When CsTlI₂ in No. 160 is calculated with SG4, the volume is 48 Å³ per atom.
When Ag3VTe4 in P-43m (-2% biaxial strain in the (110) plane) is calculated with r²SCAN (remark: without LO-TO splitting), the highest zone-center phonon is 261 cm⁻¹.
When orthorhombic Hf$_{2}$TaSi$_{6}$ in C222 is calculated with SevenNet-0 (machine-learned potential), the shear modulus (Hill average) is 56.46 GPa, the Young's modulus (Hill average) is 150.2 GPa, the Poisson's ratio (Hill average) is 0.330, the longitudinal speed of sound in a polycrystal is 5.153 km/s, the transverse speed of sound in a polycrystal is 2.595 km/s and the elastic Debye temperature is 347.1 K.
We ran PBEsol on cubic Ag$_{3}$Ga in Pm$\bar{3}$m (ε$_{biax}$ = +0.8% in the (111) plane) and found that its lowest optical phonon at the zone centre (negative if imaginary) is 87.42 cm⁻¹.
We ran HSE06 on rhombohedral In$_{2}$Al$_{3}$As$_{2}$Sb$_{3}$ in R3m (ε$_{biax}$ = -1.5% in the (0001) plane) and found that its volume is 28 Å³ per atom.
We ran vdW-DF-cx on Ba2PtCuN in P4/mmm and found that its formation energy is -0.5 eV per atom.
We ran r²SCAN+rVV10 on monoclinic BiAsSeTe$_{2}$ in P2/m and found that its volume is 30 Å³ per atom.
When NbS2 (2H, P63/mmc) is measured, the band gap is 0 eV (a metal, no gap). We ran HISS+SOC on 1T-NbS2 in P-3m1 and found that its computed band gap is 0.0 eV.
When rhombohedral ordered Sn$_{0.5}$Si$_{0.5}$Pb in R3m is calculated with LDA (remark: doubtful: the cell and its end members may not have kept one structure), the energy of mixing from SnSi3 and SnPb3 in the R3m structure is 141.3 meV/atom.
We ran LDA on monoclinic AgCuC$_{2}$ in C2/m and found that its density of states within about 0.2 eV of the Fermi level is 0.344 states/eV per atom and its mean Fermi velocity is 6.312 10⁵ m/s.
We ran rev-vdW-DF2 on tetragonal Ca$_{3}$Li$_{2}$Al in P4/mmm (remark: doubtful: it includes the strain energy of another functional's geometry) and found that its formation energy is -0.1 eV per atom.
When trigonal Zr$_{2}$S$_{2}$SeTe in P3m1 is calculated with LDA, the density of states within about 0.2 eV of the Fermi level is 0.279 states/eV per atom.
We ran rVV10 on tetragonal VAsO$_{5}$ in P4/nmm and found that its hole mass (harmonic mean over directions) is 1.726 m_e, its shear modulus (Hill average) is 38.65 GPa, its Young's modulus (Hill average) is 97.34 GPa, its elastic constant C11 is 220.4 GPa and its elastic constant C12 is 70.68 GPa.
When trigonal NiCuAs$_{2}$ in P$\bar{3}$m1 is calculated with LDA (remark: without LO-TO splitting), the highest zone-center phonon is 282 cm⁻¹.
We ran PBEsol on SrFe2F6 in P-31m and found that its formation energy is -2.5 eV per atom.
We ran PET-OMAD-S (machine-learned potential) on In2Al4P3Sb3 in P3m1 and found that its shear modulus (Hill average) is 28.24 GPa, its Young's modulus (Hill average) is 72.98 GPa, its elastic constant C11 is 101.9 GPa, its elastic constant C12 is 38.76 GPa, its elastic constant C13 is 33.95 GPa and its elastic constant C33 is 110.2 GPa.